CaCoSi3 (Cmmm, no. 65) | r2SCAN | density: 3.66 g/cm³ | energy above competing phases: 96 meV/atom | cohesive energy: 4.55 eV/atom | states at Fermi level: 0.50 per eV per atom